[GGA-PBEsol] ordered Hf₀.₅Zr₀.₅O₂ in Pmmn, pressure: 4.5 GPa (remark: doubtful): hole mass (harmonic mean over directions) = 1.134 m_e
[PET-OMAD-S (machine-learned potential)] Ag₃Cu₃Sn₂ in Pm: volume = 16.0 Å³/atom
[PW91] Sr₂CaWO₆ in P2₁/c (remark: doubtful: it includes the strain energy of another functional's geometry): energy of formation = -2.86 eV/atom
[GGA-PBE] gamma-MgH2 in Pbcn: hole mass (harmonic mean over directions) = 1.154 m_e